Computed values

Crystal  Case  Theory  Remark  Barrier for the forward reaction [eV]
silicon dangling bond back-bonded to three silicon atoms near the interface of Al$_{2}$O$_{3}$ with Si(001)  0.5 Å into the Si from interface 2, the lower (001) face of Si against Al2O3, total charge 0, reaction: among the atoms of Si-Cl + H2O, a step that breaks Si-Cl, Al-O and O-H and forms Si-O, Al-Cl and O-H  r2SCAN  one path at one site in one model; a more direct path may be much lower; not checked against measurements  0.49
near-interface V_O at the cation-terminated In$_{0.5}$Ga$_{0.5}$As(001)/Al$_{2}$O$_{3}$ interface  0.0 Å into the amorphous Al2O3 from interface 2, the lower cation-terminated (001) face of In0.5Ga0.5As against Al2O3, total charge +1, reaction: H in the O vacancy → the vacancy + H on a nearby anion  HSE06  one path at one site in one model; not checked against measurements  1.92